Computed values

r²SCAN gives AlTiN2 (space group R-3m) a bulk modulus K of 281 GPa.
r²SCAN predicts that KWN$_2$ (space group I$\bar{4}$2d, no. 122) has a bulk modulus K of 55 GPa.
r²SCAN gives RuCuGe24Si32P6 (space group P1) a bulk modulus K of 85 GPa.
r²SCAN gives CaPtGa3 (space group I4mm) a bulk modulus K of 83 GPa.